[DFT (LDA)] Ca2Au3Si (R-3m, #166): electronic density of states near the Fermi level (within about 0.2 eV) = 0.369 states/eV per atom
[DFT-r2SCAN] LaBi2O4Br (P4/mmm, #123), ε = +1.6% along [100], all other strain components zero: static dielectric constant = 41.4